## non-crystalline In-Zn oxide of metal composition In:Zn = 1:2, O atom (neighbours Zn at 1.98 Å (which has 5 O), Zn at 1.98 Å (4 O), In at 2.14 Å (5 O), In at 2.17 Å (5 O)), defect-free, quenched sample 3, rearranged to a lower form, 1 eV broadening, energy scale calibrated to ZnO's measured peak
r2SCAN with half a core hole results
remark: such values missed their lab check; a learned potential made the glass
O K-edge XANES onset energy at σ = 0.25 Mb: 531.73 eV
O K-edge absorption centroid position in the 528–548 eV window: 538.91 eV
O K-edge XANES peak energy (peak 1 of 4): 533.7 eV
absorption peak position E_peak at the O K edge (peak 2 of 4): 539.5 eV
position of the 3rd of 4 oxygen K-edge X-ray absorption peaks: 542.6 eV
location of the 4th of 4 maxima in the O K-edge absorption cross-section: 544.8 eV

## amorphous Ga-Zn oxide (Ga:Zn = 2:1), O atom (neighbours Ga at 1.85 Å (which has 4 O), Ga at 1.91 Å (4 O), Zn at 2.07 Å (4 O), Zn at 2.36 Å (5 O)), defect-free, quenched sample 3, 1 eV broadening, energy scale calibrated to ZnO's measured peak
LAK with a full core hole on r2SCAN geometries results
remark: such values missed their lab check; a learned potential made the glass
O K-edge XANES onset energy at σ = 0.25 Mb: 532.74 eV
O K-edge absorption centroid position in the 528–548 eV window: 538.47 eV
O K-edge XANES peak energy (peak 1 of 3): 534.5 eV
absorption peak position E_peak at the O K edge (peak 2 of 3): 537.6 eV
position of the 3rd of 3 oxygen K-edge X-ray absorption peaks: 542.7 eV

## non-crystalline Ga-Zn oxide of metal composition Ga:Zn = 1:1, O atom (neighbours Ga at 1.85 Å (which has 4 O), Ga at 2.00 Å (6 O), Zn at 2.04 Å (4 O), Zn at 2.18 Å (3 O); 2.87 Å from the defect) at an O vacancy (charge 0; the missing O was bonded to 1 Ga and 2 Zn; nearest metals Zn at 1.4 Å, Ga at 1.7 Å, Zn at 1.9 Å, Ga at 3.1 Å and Ga at 3.4 Å), 1 eV broadening, energy scale calibrated to ZnO's measured peak
r2SCAN with a full core hole results
remark: such values missed their lab check; a learned potential made the glass
O K-edge XANES onset energy at σ = 0.25 Mb: 532.59 eV
O K-edge absorption centroid position in the 528–548 eV window: 538.53 eV
O K-edge XANES peak energy (peak 1 of 2): 534.9 eV
absorption peak position E_peak at the O K edge (peak 2 of 2): 540.3 eV

## amorphous In-Zn oxide (In:Zn = 1:1), O atom (neighbours Zn at 1.93 Å (which has 3 O), In at 2.19 Å (6 O), In at 2.20 Å (6 O), In at 2.32 Å (5 O); 2.56 Å from the defect) at an O vacancy (charge +2; the missing O was bonded to 2 In and 2 Zn; nearest metals Zn at 2.4 Å, In at 2.5 Å, Zn at 2.7 Å, In at 2.8 Å and Zn at 2.9 Å), 1 eV broadening, energy scale calibrated to ZnO's measured peak
LAK with a full core hole on r2SCAN geometries results
remark: such values missed their lab check; a learned potential made the glass
O K-edge XANES onset energy at σ = 0.25 Mb: 531.28 eV
O K-edge absorption centroid position in the 528–548 eV window: 538.43 eV
O K-edge XANES peak energy (peak 1 of 5): 533.0 eV
absorption peak position E_peak at the O K edge (peak 2 of 5): 534.9 eV
position of the 3rd of 5 oxygen K-edge X-ray absorption peaks: 536.8 eV
location of the 4th of 5 maxima in the O K-edge absorption cross-section: 538.9 eV

## amorphous multicomponent oxide with In, Ga and Zn cations in a mole ratio of 2:1:3, O atom (neighbours Ga at 1.85 Å (which has 4 O), Zn at 1.87 Å (4 O), In at 2.21 Å (5 O)), defect-free, quenched sample 1, 1 eV broadening, energy scale calibrated to ZnO's measured peak
LAK with a full core hole on r2SCAN geometries results
remark: such values missed their lab check; a learned potential made the glass
O K-edge XANES onset energy at σ = 0.25 Mb: 531.65 eV
O K-edge absorption centroid position in the 528–548 eV window: 538.61 eV
O K-edge XANES peak energy (peak 1 of 3): 533.4 eV
absorption peak position E_peak at the O K edge (peak 2 of 3): 537.3 eV
position of the 3rd of 3 oxygen K-edge X-ray absorption peaks: 539.7 eV

## amorphous multicomponent oxide with In, Ga and Zn cations in a mole ratio of 5:1:6, O atom (neighbours Zn at 2.00 Å (which has 5 O), In at 2.11 Å (6 O), In at 2.15 Å (5 O), In at 2.28 Å (6 O)), defect-free, quenched sample 5, 1 eV broadening, energy scale calibrated to ZnO's measured peak
r2SCAN with half a core hole results
remark: such values missed their lab check; a learned potential made the glass
O K-edge XANES onset energy at σ = 0.25 Mb: 531.56 eV
O K-edge absorption centroid position in the 528–548 eV window: 538.82 eV
O K-edge XANES peak energy (peak 1 of 3): 533.7 eV
absorption peak position E_peak at the O K edge (peak 2 of 3): 539.0 eV
position of the 3rd of 3 oxygen K-edge X-ray absorption peaks: 540.6 eV

## amorphous In-Ga-Zn oxide (In:Ga:Zn = 1:2:1), O atom (neighbours Ga at 1.85 Å (which has 4 O), Zn at 1.91 Å (4 O), In at 2.18 Å (6 O)), defect-free, quenched sample 8, 1 eV broadening, energy scale calibrated to ZnO's measured peak
LAK with a full core hole on r2SCAN geometries results
remark: such values missed their lab check; a learned potential made the glass
O K-edge XANES onset energy at σ = 0.25 Mb: 532.03 eV
O K-edge absorption centroid position in the 528–548 eV window: 538.13 eV
O K-edge XANES peak energy (peak 1 of 3): 534.5 eV
absorption peak position E_peak at the O K edge (peak 2 of 3): 537.5 eV
position of the 3rd of 3 oxygen K-edge X-ray absorption peaks: 541.0 eV

## non-crystalline InGaZnO4 formed by cooling at 270 kelvin per picosecond, O atom (neighbours Ga at 1.88 Å (which has 4 O), In at 2.08 Å (5 O), Zn at 2.28 Å (5 O), In at 2.36 Å (6 O)), defect-free, quenched sample 7, 1 eV broadening, energy scale calibrated to ZnO's measured peak
r2SCAN with a full core hole results
remark: such values missed their lab check; a learned potential made the glass
O K-edge XANES onset energy at σ = 0.25 Mb: 531.69 eV
O K-edge absorption centroid position in the 528–548 eV window: 538.41 eV
O K-edge XANES peak energy (peak 1 of 3): 533.9 eV
absorption peak position E_peak at the O K edge (peak 2 of 3): 537.1 eV
position of the 3rd of 3 oxygen K-edge X-ray absorption peaks: 540.1 eV

## amorphous In-Ga-Zn oxide (In:Ga:Zn = 1:4:1), O atom (neighbours Ga at 1.85 Å (which has 4 O), Ga at 1.95 Å (5 O), In at 2.10 Å (5 O); 2.66 Å from the defect) at an O vacancy (charge 0; the missing O was bonded to 3 In and 1 Ga; nearest metals Ga at 1.6 Å, In at 1.8 Å, In at 2.6 Å, In at 2.7 Å and Ga at 3.2 Å), 1 eV broadening, energy scale calibrated to ZnO's measured peak
LAK with a full core hole on r2SCAN geometries results
remark: such values missed their lab check; a learned potential made the glass
O K-edge XANES onset energy at σ = 0.25 Mb: 532.02 eV
O K-edge absorption centroid position in the 528–548 eV window: 538.77 eV
O K-edge XANES peak energy (peak 1 of 3): 534.5 eV
absorption peak position E_peak at the O K edge (peak 2 of 3): 539.2 eV
position of the 3rd of 3 oxygen K-edge X-ray absorption peaks: 542.0 eV

## amorphous multicomponent oxide with In, Ga and Zn cations in a mole ratio of 3:1:2, O atom (neighbours Ga at 1.83 Å (which has 4 O), Zn at 1.97 Å (4 O), In at 2.05 Å (5 O), Zn at 2.42 Å (6 O)), defect-free, quenched sample 6, 1 eV broadening, energy scale calibrated to ZnO's measured peak
r2SCAN with a full core hole results
remark: such values missed their lab check; a learned potential made the glass
O K-edge XANES onset energy at σ = 0.25 Mb: 532.16 eV
O K-edge absorption centroid position in the 528–548 eV window: 538.73 eV
O K-edge XANES peak energy (peak 1 of 2): 535.4 eV
absorption peak position E_peak at the O K edge (peak 2 of 2): 541.1 eV

## amorphous multicomponent oxide with In, Ga and Zn cations in a mole ratio of 2:1:2, O atom (neighbours Ga at 2.04 Å (which has 5 O), In at 2.21 Å (6 O), In at 2.27 Å (6 O), In at 2.29 Å (6 O)), defect-free, quenched sample 7, 1 eV broadening, energy scale calibrated to ZnO's measured peak
r2SCAN with half a core hole results
remark: such values missed their lab check; a learned potential made the glass
O K-edge XANES onset energy at σ = 0.25 Mb: 531.36 eV
O K-edge absorption centroid position in the 528–548 eV window: 538.40 eV
O K-edge XANES peak energy (peak 1 of 2): 534.3 eV
absorption peak position E_peak at the O K edge (peak 2 of 2): 538.5 eV

## amorphous multicomponent oxide with In, Ga and Zn cations in a mole ratio of 3:2:1, O atom (neighbours Ga at 1.88 Å (which has 4 O), Ga at 1.88 Å (4 O), Ga at 2.05 Å (5 O)), defect-free, quenched sample 3, 1 eV broadening, energy scale calibrated to ZnO's measured peak
r2SCAN with half a core hole results
remark: such values missed their lab check; a learned potential made the glass
O K-edge XANES onset energy at σ = 0.25 Mb: 532.55 eV
O K-edge absorption centroid position in the 528–548 eV window: 539.16 eV
O K-edge XANES peak energy (peak 1 of 2): 536.9 eV
absorption peak position E_peak at the O K edge (peak 2 of 2): 539.1 eV

## amorphous In-Ga-Zn oxide (In:Ga:Zn = 10:1:1), O atom (neighbours In at 2.07 Å (which has 4 O), In at 2.14 Å (5 O), In at 2.17 Å (5 O); 2.42 Å from the defect) at an O vacancy (charge 0; the missing O was bonded to 4 In; nearest metals In at 1.8 Å, In at 2.0 Å, In at 2.4 Å, In at 2.7 Å and In at 3.9 Å), 1 eV broadening, energy scale calibrated to ZnO's measured peak
r2SCAN with half a core hole results
remark: such values missed their lab check; a learned potential made the glass
O K-edge XANES onset energy at σ = 0.25 Mb: 530.58 eV
O K-edge absorption centroid position in the 528–548 eV window: 538.01 eV
O K-edge XANES peak energy (peak 1 of 3): 532.9 eV
absorption peak position E_peak at the O K edge (peak 2 of 3): 537.8 eV
position of the 3rd of 3 oxygen K-edge X-ray absorption peaks: 540.2 eV

## non-crystalline In-Ga oxide of metal composition In:Ga = 1:2, O atom (neighbours Ga at 1.97 Å (which has 5 O), In at 2.15 Å (5 O), Ga at 2.15 Å (6 O), In at 2.28 Å (6 O)), defect-free, quenched sample 1, 1 eV broadening, energy scale calibrated to ZnO's measured peak
LAK with a full core hole on r2SCAN geometries results
remark: such values missed their lab check; a learned potential made the glass
O K-edge XANES onset energy at σ = 0.25 Mb: 532.16 eV
O K-edge absorption centroid position in the 528–548 eV window: 538.12 eV
O K-edge XANES peak energy (peak 1 of 4): 533.7 eV
absorption peak position E_peak at the O K edge (peak 2 of 4): 535.5 eV
position of the 3rd of 4 oxygen K-edge X-ray absorption peaks: 539.5 eV
location of the 4th of 4 maxima in the O K-edge absorption cross-section: 542.3 eV

## non-crystalline In-Zn oxide of metal composition In:Zn = 2:1, O atom (neighbours In at 2.10 Å (which has 5 O), In at 2.11 Å (3 O), In at 2.29 Å (6 O); 2.41 Å from the defect) at an O vacancy (charge 0; the missing O was bonded to 4 In; nearest metals In at 1.7 Å, In at 2.4 Å, In at 2.5 Å, In at 2.8 Å and Zn at 3.7 Å), 1 eV broadening, energy scale calibrated to ZnO's measured peak
r2SCAN with a full core hole results
remark: such values missed their lab check; a learned potential made the glass; includes a lasting rearrangement of the glass
O K-edge XANES onset energy at σ = 0.25 Mb: 530.00 eV
O K-edge absorption centroid position in the 528–548 eV window: 537.86 eV
O K-edge XANES peak energy (peak 1 of 4): 530.5 eV
absorption peak position E_peak at the O K edge (peak 2 of 4): 532.5 eV
position of the 3rd of 4 oxygen K-edge X-ray absorption peaks: 535.6 eV
location of the 4th of 4 maxima in the O K-edge absorption cross-section: 543.3 eV

## non-crystalline Ga-Zn oxide of metal composition Ga:Zn = 1:5, O atom (neighbours Zn at 1.79 Å (which has 3 O), Zn at 1.91 Å (4 O), Zn at 1.91 Å (4 O); 3.02 Å from the defect) at an O vacancy (charge 0; the missing O was bonded to 1 Ga and 2 Zn; nearest metals Ga at 1.5 Å, Zn at 1.5 Å, Zn at 2.2 Å, Zn at 3.2 Å and Zn at 3.6 Å), 1 eV broadening, energy scale calibrated to ZnO's measured peak
LAK with a full core hole on r2SCAN geometries results
remark: such values missed their lab check; a learned potential made the glass
O K-edge XANES onset energy at σ = 0.25 Mb: 531.25 eV
O K-edge absorption centroid position in the 528–548 eV window: 538.80 eV
O K-edge XANES peak energy (peak 1 of 4): 534.0 eV
absorption peak position E_peak at the O K edge (peak 2 of 4): 536.7 eV
position of the 3rd of 4 oxygen K-edge X-ray absorption peaks: 544.7 eV
location of the 4th of 4 maxima in the O K-edge absorption cross-section: 546.8 eV